{"compound": "Cu3In4", "space_group": "Cmmm", "method": "OFR2", "calculated electronic band gap [eV]": 0.0}